Simulation summary

CoAgSn6 (R-3); HSE06; calculated band gap 0.00 eV
L12 NbCo<sub>3</sub>, ε_[001] = -0.8%, uniaxial; r²SCAN; theoretical density 9.620 g cm⁻³; ⟨d<sub>NN</sub>⟩ 2.539 Å; minimum first-shell distance around Nb 2.539 Å; maximum distance from Nb to its first-shell neighbors 2.553 Å; avg. transverse strain ε<sub>T</sub> 0.262 %
AuSbO<sub>2</sub> (C2/m); PBEsol; theoretical density 8.640 g cm⁻³; ⟨d<sub>NN</sub>⟩ 2.026 Å; cell length a 11.99 Å; unit cell dimension b 3.337 Å; c 6.803 Å; angle β between the conventional lattice vectors a and c 97.78 °
TiSnSe<sub>4</sub>O<sub>12</sub> (P-1); r²SCAN; calculated minimum vertical band gap 3.250 eV
Co<sub>3</sub>CuSe<sub>4</sub>S<sub>4</sub> (C2/m), [010], [100] shear strain component = +3%; r²SCAN; ⟨d<sub>NN</sub>⟩ 2.276 Å; minimum first-shell distance around Cu 2.260 Å; maximum distance from Cu to its first-shell neighbors 2.261 Å
YRu<sub>2</sub>GeSi (I4mm); PBEsol; theoretical density 7.762 g cm⁻³; ⟨d<sub>NN</sub>⟩ 2.521 Å; cell length a 4.167 Å; c 9.653 Å; average Y-site bond length (18 nearest neighbors) 3.238 Å
CuV<sub>2</sub>O<sub>6</sub> (P-1), biaxial ε<sub>∥</sub> = -1.6%, (001) plane; PBEsol; net magnetization 0.11 Bohr magnetons per atom
Fe5GaCd2 (P4/mmm), on the lattice of Fe5GaAl2; PBEsol+DMFT; calculated band gap 0.00 eV